MgPb3SnS5 in No. 8, neutral Pb_i defect, 30-atom host supercell by DFT-HSE06 → maximum host-atom displacement Δr_max 2.956 angstrom
Sr2Pd4ZnSi3 in No. 115 by DFT-r2SCAN → lattice parameter a 4.350 angstrom, c 9.903 angstrom